HSE06 on r2SCAN geometries run on InP (indium monophosphide) [F-43m], substitutional Mn on the In site at the In-core 90° Shockley partial, Burgers vector 1/6⟨112⟩, line along ⟨110⟩, glide plane (111), core structure: glide set, with the double-period reconstruction, one defect per 16.7 Å of line (remark: the same calculation in r2SCAN missed its lab check in Si; includes the potential of a charged line, which depends on the cell) finished: binding energy of the defect to the dislocation, positive for attraction, Fermi level 64% of the way from VBM to CBM, charge state +1 at the core vs -1 in the bulk = 0.50 eV, segregation energy to the dislocation for charge state +1, sign chosen so that positive means attraction = 2.16 eV, segregation energy to the dislocation for charge state -1, sign chosen so that positive means attraction = -0.30 eV
optB88-vdW//rev-vdW-DF2 run on Si3H8* → SiH3SiHSiH3* + H*, Co/Si-terminated CoSi(100), 1.3 iPr-amd nm⁻² precoverage, 1.56 nm² cell, iPr-amd: N,N'-diisopropylacetamidinate (remark: the same calculation in rev-vdW-DF2 missed its lab check on clean surfaces' barriers; the clean surface's cell may differ in width; the clean surface's value is doubtful) finished: ΔETS relative to the clean surface (gas-phase reference for both) = 0.16 eV
r2SCAN meta-GGA run on amorphous Zr41Si11N48 (remark: not checked against measurements; a learned potential made the glass) finished: density = 5.44 g/cm³, rough bulk modulus = 140 GPa
one-shot HSE06 on r2SCAN+rVV10 orbitals and geometries run on free-standing (101) slab of polar orthorhombic (Pca21) HfO2 with 8 cation layers, polar axis c, with 3 × (O replaced by 2 F) on each face per 36 Å² cell (remark: not checked against measurements; includes the effect of the field from its faces' net charge; it may have no barrier to the lower form; only metastable) finished: excess energy normalised to surface area, averaged over both sides, taking the crystal and free HF and H2O at 0 K as zero = -0.806 J m-2, relative energy ΔE with the bulk m-phase (P21/c) and isolated HF and H2O at 0 K as reference states = -156.9 meV per cation
RPBE//rev-vdW-DF2 run on Si2H6(ads) → SiH3SiH2(ads) + H(ads) on Me-amd-precovered (1.9 nm⁻²) Ni/Si-terminated NiSi(111), 1.54 nm² cell, Me-amd: N,N'-dimethylacetamidinate (remark: the layer rearranges into a higher form than its reference, and a lower one may exist; the search may have missed a lower arrangement of the layer; getting through the layer probably has a higher barrier; it binds differently on the clean surface; the clean surface's cell may differ in width; the clean surface's value is doubtful) finished: ΔETS relative to the clean surface (gas-phase reference for both) = 0.72 eV
HSE06 hybrid DFT run on tetragonal ZrO2:Mg,Mo (P42/nmc, 6.25% Mg and 6.25% Mo relative to all cations), stress-free, one quasi-random Zr28Mg2Mo2O64 cell (remark: not checked against measurements; the tetragonal cell is distorted, and is tetragonal only on average) finished: shortest lattice parameter of the pseudocubic cell = 5.076 Å, intermediate axis length of the pseudocubic unit cell = 5.097 Å, longest pseudocubic lattice parameter = 5.206 Å
harmonic transition-state theory on RPBE//rev-vdW-DF2 run on cleavage of hydrogen from surface-bound CH2CHCHCH2, with CH2CHCHCH and H both staying adsorbed, on Ni2Al3(10-11) terminated by aluminum finished: log10(k1/s⁻¹), forward step, T = 200 °C = -4.9, log10(k1/s⁻¹), forward step, T = 300 °C = -1.7, log10(k1/s⁻¹), forward step, T = 400 °C = 0.5, log10 of the reverse rate constant in s⁻¹ at 300 °C, per site at unit coverages = 1.9, log10 of the reaction probability per incident gas molecule at 300 °C = -5.3
r2SCAN-D4//ωB97X-D3(BJ) run on pre-reaction complex of the gas-phase insertion WBr5 + SiF2 → W(SiBrF2)Br4, doublet (remark: not checked against measurements; strong spin-orbit coupling is left out) finished: ΔH_298 with respect to the isolated reactants = -34.3 kJ mol⁻¹
HSE06 on r2SCAN geometries run on amorphous In-Ga-Zn oxide (In:Ga:Zn = 1:3:2), O atom (bonded to 2 Ga and 1 Zn; to 2 Ga and 2 Zn without the defect; 2.10 Å from the defect) at an O vacancy (charge 0; the missing O was bonded to 2 Ga and 2 Zn; nearest metals Zn at 1.5 Å, Ga at 1.5 Å, Zn at 2.3 Å, Ga at 2.3 Å and Ga at 3.5 Å) (remark: such values missed their lab check; a learned potential made the glass) finished: ¹⁷O quadrupolar coupling constant C_Q = 5.80 MHz
RPBE run on regular Hf–O bond, near-interface, HfO2 on InP(001) with In termination, 3.0 Å into the amorphous HfO2 from interface 1, the upper cation-terminated (001) face of InP against HfO2, total charge 0, reaction: Hf-O + H2 → Hf-H + H-O (remark: one path at one site in one model; the bonds that change differ from those named; not checked against measurements) finished: Ea (forward) = 0.53 eV, reverse activation energy = 0.43 eV, reaction energy ΔEr (EFS − EIS) = 0.10 eV
LAK on r2SCAN geometries run on Ga-Zn-O in the amorphous phase (Ga:Zn at. ratio 1:5), Ga atom (bonded to 5 O; 3.37 Å from the defect) at interstitial H (charge -1; as H on metal; nearest metals Zn at 1.6 Å, Ga at 1.7 Å, Ga at 3.1 Å, Zn at 3.2 Å and Zn at 3.4 Å) (remark: such values missed their lab check; a learned potential made the glass; usually not the lowest form at this charge) finished: NQCC C_Q for Ga-71 = -14.2 MHz
ωB97M-V/SMD//B3LYP-D4 run on hydrolytic cleavage of the hafnium–oxygen bond of the HfO2 model compound Hf(OH)3-OHf(OH)3 by H2O in an aqueous medium, 2 further explicit waters, in pure water, hydrolysis (remark: this method missed its lab check; the metal has fewer neighbors than in many solids, so may react far more easily than its film; the metal may hold too few waters; ωB97M-V's barriers on metals are below measured ones; forms with a further bridge, which can be much lower, were left out) finished: largest free energy barrier at 25 °C measured from the reactants or any preceding minimum = 53.3 kJ mol⁻¹, per-bond log10 TST rate (rate in s⁻¹) in water alone at T = 25 °C = 3.5
r2SCAN+rVV10 on r2SCAN geometries run on Cu (copper) [Fm-3m], (111) cleavage with Ru replacing Cu atoms at the fracture plane, 9.04 Ru per nm² or 1 per 2 primitive cells of the plane, neutral cell, cut between atomic planes 2.06 Å apart (remark: the same calculation in r2SCAN missed its lab check) finished: relaxed ΔW_sep per Ru atom (bulk-to-surface E_seg, negative if embrittling) = 0.25 eV, relative change in relaxed work of separation with respect to the pure crystal = 9.7 %
TASK run on Se-for-N substitution at a threefold N bonded to two Ga and one Al, close to the interface between Si3N4 and the polar faces of Al0.25Ga0.75N, 1.1 Å into the Al0.25Ga0.75N from interface 2, the N face, (000-1), of Al0.25Ga0.75N against Si3N4 (remark: one site in one model; shallow levels aren't counted; includes a wider rearrangement of the stack) finished: charge state with the lowest formation energy at every Fermi level in the Al0.25Ga0.75N gap = 0.00 e
r2SCAN+rVV10 run on clean GaP(110) surface, neutral O atom on P's site, 1.25 nm² cell (remark: includes a rearrangement of the surface) finished: mean O–host bond distance with O in the 3rd atomic layer = 1.98 Å, average O bond length to host neighbours, 4th atomic layer = 2.00 Å
PBEsol ΔSCF on r2SCAN+rVV10 geometries run on Ir(111) slab with a p(2×2) array of O adatoms in threefold fcc positions (¼ monolayer), Cl atom (bonded to Si; one of 2 alike) of intact adsorbed SiMeCl3, coverage 0.98 per nm² (remark: its lab check passed, but had no case like this; at best metastable, as a reacted form is lower; the hole is probably overscreened in this small cell; a charge-transfer final state, so the main line may lie higher) finished: Cl 2p3/2 BE (vs. EF, one-point calibration to experiment) = 199.95 eV
DFT (PBEsol) run on (0001)-oriented β-Si3N4 with 6.0 NH2 and 6.0 NH surface species per nm², band of the rock of CH3 bonded to C (mixed with the rock of CH3 bonded to N; one mode per cell) at the reacting site after the step N-Hf(NH2)(NEtMe)2* + NH3 → N-Hf(NH2)2(NEtMe)* + HNEtMe (earlier: Hf(NEtMe)4 binds at N-H and loses NEtMe as HNEtMe, then NH3 replaces the grafted group's NEtMe with NH2, releasing HNEtMe), 1.5 nm² cell (remark: such values missed their lab check in r2SCAN+rVV10; the product may have lower forms) finished: harmonic frequency = 1055 cm^-1
r2SCAN with half a core hole run on amorphous Ga-Zn oxide (Ga:Zn = 2:1), O atom (neighbours Ga at 1.90 Å (which has 5 O), Zn at 1.99 Å (4 O), Zn at 2.01 Å (4 O), Zn at 2.03 Å (4 O)), defect-free, quenched sample 6, 1 eV broadening, energy scale calibrated to ZnO's measured peak (remark: such values missed their lab check; a learned potential made the glass) finished: O K-edge absorption onset at a cross section of 0.25 Mb = 532.47 eV, O K-edge XAS centroid (528–548 eV) = 539.28 eV, O K-edge XAS peak position (1st of 2 peaks) = 535.1 eV, position of the 2nd of 2 oxygen K-edge absorption peaks = 541.9 eV
HSE06 hybrid DFT run on H_i near the Al2O3/InP(001) interface with In termination, 0.7 Å into the amorphous Al2O3 from interface 2, the lower cation-terminated (001) face of InP against Al2O3, bonded to 1 O at charge +1, bonded to 1 In at charge -1 (remark: one site in one model; one charge is only metastable; includes a wider rearrangement of the stack; the H stays a proton, with its electrons on the stack's own atoms; its depth differs with its charge; this method missed its lab check) finished: Et − Ev (+1/0), InP = 2.54 eV, conduction band minimum of InP minus the (+1/0) charge transition level = -1.22 eV, E(+1/0) − EV, with EV of amorphous Al2O3 = 3.88 eV, EC − Et (+1/0, a-Al2O3) = 1.56 eV
G0W0@ωB97X-D3(BJ)//ωB97X-D3(BJ) run on gaseous BCl(NEt2), name: chloro(diethylamido)boron (remark: not checked against measurements) finished: negative of the energy of occupied level 1 relative to vacuum, counted from the highest, degenerate levels grouped = 8.0 eV, negative of the energy of occupied level 2 relative to vacuum, counted from the highest, degenerate levels grouped = 9.7 eV, negative of the energy of occupied level 3 relative to vacuum, counted from the highest, degenerate levels grouped = 11.8 eV, negative of the energy of occupied level 4 relative to vacuum, counted from the highest, degenerate levels grouped = 12.2 eV, negative of the energy of occupied level 5 relative to vacuum, counted from the highest, degenerate levels grouped = 12.3 eV, negative of the energy of occupied level 6 relative to vacuum, counted from the highest, degenerate levels grouped = 12.7 eV
r2SCAN on HSE06 geometries run on 2H-aluminium nitride, Hf–Ca complex (Hf_Al–Ca_Al), charge -1, spin 1/2, about C1 symmetry finished: total aluminum spin population = 0.32 electrons, total calcium spin population = 0.05 electrons, total hafnium spin population = 0.30 electrons, total nitrogen spin population = 0.33 electrons
PBEsol on rescaled r2SCAN geometries run on CoSi2 (cobalt disilicide) [Fm-3m], P hopping between interstitial positions, at rest P takes a site of Co and pushes that atom out (remark: not checked against measurements; reaching this path from the most stable site may cost more) finished: 3D migration energy barrier Em without zero-point correction = 2.63 eV, migration energy Em for three-dimensional diffusion including r2SCAN ZPE = 2.63 eV
HSE06+D3(BJ)//r2SCAN+rVV10 run on cluster of 4 Nb atoms on a MoTe2 monolayer, lowest form found, unreacted with the surface (remark: the same calculation in r2SCAN+rVV10 missed its lab check) finished: mean adsorption energy per atom relative to free atoms (positive = exothermic) = 4.16 eV
HSE06 hybrid DFT run on Zn on Ga's site with added H near the interface of Si3N4 on the polar faces of GaN, 3.5 Å into the GaN from interface 1, the Ga face, (0001), of GaN against Si3N4 (remark: one site in one model; its depth differs with its charge; not checked against measurements) finished: energy required to remove the H atom to a free neutral atom at fixed defect charge 0 = 4.76 eV, energy gain upon attaching an isolated hydrogen atom with the electron chemical potential at the VBM of GaN = 4.76 eV, energy cost of removing the bound H as a free atom with EF at mid-gap of GaN = 3.70 eV, binding energy relative to an isolated H atom with the Fermi level at the conduction band minimum of GaN (positive = bound) = 2.09 eV
B3LYP-D4/C-PCM with no outer waters run on aqueous [Ce(NO3)(H2O)7]²⁺, capped square antiprismatic, doublet, ligand bound by 2 O; ligand, in any protonation state: nitrate finished: shortest Ce–O(ligand) bond length = 2.656 Å, longest Ce–O(L) distance = 2.681 Å, shortest Ce–O(aqua) bond length = 2.556 Å, longest Ce–O(H2O) bond = 2.598 Å
r2SCAN-D4//ωB97X-D3(BJ) run on Ti(CH3)Cl3···O pre-reaction complex for gas-phase abstraction leading to Ti(CH2)Cl3 + OH, triplet (remark: not checked against measurements) finished: ΔH_298 with respect to the isolated reactants = -173.4 kJ mol⁻¹
optB88-vdW//rev-vdW-DF2 run on the reaction Al(acac)(CH3)* → Al(acac)* + CH3* on Pt(111), acac: acetylacetonate (remark: this method puts whole depositions too far uphill) finished: reaction energy with each species adsorbed separately = -0.34 eV
a mean-field microkinetic model on RPBE//rev-vdW-DF2 (worse than guessing on published processes) run on plasma-free ALD of Rh on Rh(211) with (ethylcyclopentadienyl)(1,3-cyclohexadiene)Rh(I) dosed first and H2O second, doses: 10 Pa for 2 s then 100 Pa for 10 s, with 5 s purges, chd: 1,3-cyclohexadiene (remark: this model missed its lab check; every site acts as a step edge in the model; the precursor already loosens a ligand as it lands; the model has no sink for the precursor's carbon, so any that stays limits growth; near this end, growth that counts as self-limited may still rise with the dose) finished: bottom of the ALD process temperature window, scan of 50–400 °C = 400 °C
r2SCAN meta-GGA run on a-InGaZnO (In:Ga:Zn = 2:1:3), O atom (bonded to 3 In and 1 Zn; 2.61 Å from the defect) at interstitial H (charge -1; as H on metal; nearest metals Zn at 1.7 Å, Zn at 1.8 Å, Zn at 1.9 Å, Ga at 3.5 Å and In at 3.5 Å) (remark: such values missed their lab check; a learned potential made the glass; usually not the lowest form at this charge; includes a lasting rearrangement of the glass) finished: ¹⁷O quadrupolar coupling constant C_Q = 1.65 MHz, EFG asymmetry parameter η = 0.61
r2SCAN molecular dynamics run on (2×1)-reconstructed silicon (100) surface with one bromine atom bonded to each dimer atom, one impact of a neutral 5 eV Cl atom, incident along the normal, aimed at a point 0.1 Å from the highest Si atom, on a line that passes 0.77 Å from Br 2.1 Å above the top and 0.10 Å from Si at the top, slab at 0 K, depths below the host's highest atom, negative above it (remark: one trajectory, not a mean) finished: total kinetic energy of the slab atoms after 1.3 fs = 0.00 eV, total kinetic energy of the slab atoms after 13 fs = 0.00 eV, total kinetic energy of the slab atoms after 24.7 fs = 0.00 eV, total kinetic energy of the slab atoms after 36.7 fs = 0.06 eV, total kinetic energy of the slab atoms after 45.6 fs = 0.69 eV, total kinetic energy of the slab atoms after 57.5 fs = 2.58 eV
r2SCAN meta-GGA run on a Ge vacancy near the interface of SiO2 on Si0.75Ge0.25(001) strained to Si, 6.1 Å into the Si0.75Ge0.25 from interface 2, at a site bonded to 1 Ge + 3 Si, Fermi level at the VBM of Si0.75Ge0.25, against Ge (remark: one site in one model; a nearby site is lower; a lower state of another sort isn't counted; not converged with the cell's size; not checked against measurements) finished: defect formation energy in charge state -1 = 3.87 eV, defect formation energy in charge state -2 = 4.48 eV
LAK on r2SCAN geometries run on amorphous InGaZnO4 of low density (5.24 g/cm³), Zn atom (neighbours O at 1.96, 2.05, 2.06 and 2.07 Å; nearest metal In at 3.10 Å; 2.22 Å from the defect) at an O vacancy with one H 2.5 Å away (charge 0; as H on metal; the missing O was bonded to 1 In, 1 Ga and 1 Zn; the metals nearest to the vacant site are In at 2.0 Å, Zn at 2.2 Å, In at 2.6 Å, Ga at 3.1 Å and Zn at 3.1 Å) (remark: a learned potential made the glass; this form is never the stable one in HSE06) finished: spin-up minus spin-down s-electron count in the atomic PAW sphere = 0.004 electrons, atomic p spin population (PAW sphere) = 0.015 electrons, local d spin magnetization in the PAW sphere = 0.017 electrons